Simulation summary

| Compound | Space group | System | Method | Remark | Result |
|---|---|---|---|---|---|
| Ag<sub>2</sub>Cd<sub>3</sub>P<sub>10</sub> | R3m | S substitutional on P, site 9b at 0.18 0.82 0.24, in the growth that favours it most | r2SCAN with HSE06 band edges | - | formation energy at the VBM for charge state +1 0.53 eV; formation energy at the VBM for charge state 0 1.74 eV; formation energy at the VBM for charge state -1 2.97 eV |
| Co<sub>3</sub>(BO<sub>3</sub>)<sub>2</sub> kotoite | - | neutral Co vacancy defect, site 2a at 0 0 0, Co-rich | r2SCAN+U | - | formation enthalpy 3.3 eV |
| AgPdF<sub>5</sub> (110) | Immm | a half-occupied layer of F termination above F and AgPdF<sub>2</sub> | r²SCAN | - | shift of the outer F atoms toward the vacuum, relative to the slab midplane -0.07 Å |
| Ta3Sn | Pm-3n | (211) surface, ending in Ta over TaSn | r²SCAN | - | shift of the outer Ta atoms toward the vacuum, relative to the slab midplane -0.28 Å |
| CaAl2Si2-type BaMg2As2 | P-3m1 | K on Ba's site | HSE | - | (0/-1) level relative to the valence band maximum 0.04 eV; (0/-1) level's depth below the conduction band minimum 1.63 eV |
| Ho<sub>2</sub>Si<sub>4</sub>CN<sub>6</sub> | P2<sub>1</sub>/c | O substitutional on N, site 4e at 0.26 0.53 0.78 | HSE | 4f levels left out | (+1/-1) level relative to the valence band maximum 3.48 eV; (+1/-1) level's depth below the conduction band minimum 0.95 eV |
| ScVTe<sub>2</sub>O<sub>8</sub> | P2<sub>1</sub>/c | O vacancy defect, site 4e at 0.24 0.57 0.86 | r2SCAN+rVV10 with HSE06 band edges | - | zero-phonon line for hole capture in charge state +1 2.55 eV; structural relaxation energy after a defect of charge +1 captures a hole 1.32 eV; average phonon energy ⟨ħω⟩ for hole trapping at a defect of charge +1 67 meV; classical hole capture barrier (q = +1) 0.29 eV; peak photon energy emitted if hole capture by the +1 charge state is radiative 1.23 eV; luminescence band width at 300 K for capture of a hole by the defect with charge +1 0.76 eV |
| t-LaVO<sub>4</sub> (101) | - | La termination above 2 O | r²SCAN | - | surface energy γ 0.9 J/m² |
| WSeS | P-3m1 | - | r2SCAN+rVV10 | - | calculated single-layer band gap 1.85 eV |
| Mo2RuB2 | Pnnm | dilute Si solute | r²SCAN | it replaces B | ΔH<sub>sol</sub> at saturation 2.04 eV; ΔV on adding the solute 7.5 Å³ per solute atom |
| monoclinic HfO2 | P21/c | In on Hf's site next to Sr on Hf's site | PBE0 | the host may rearrange around In_Hf–Sr_Hf(0); the host may rearrange around Sr_Hf(+1) | binding energy E<sub>b</sub> for In<sub>Hf</sub>′ + Sr<sub>Hf</sub><sup>•</sup> → (In<sub>Hf</sub>-Sr<sub>Hf</sub>)<sup>×</sup> (isolated defects minus complex) 0.80 eV |
| SrZr(PO<sub>4</sub>)<sub>2</sub> | P-1 | Zr self-interstitial, in the growth that favours it most | r2SCAN with HSE06 band edges | - | formation energy at the VBM for charge state +4 -8.88 eV; formation energy at the VBM for charge state +3 -5.80 eV; formation energy at the VBM for charge state +2 -2.02 eV; formation energy at the VBM for charge state +1 2.15 eV; formation energy at the VBM for charge state -1 12.89 eV; formation energy at the VBM for charge state -2 18.94 eV |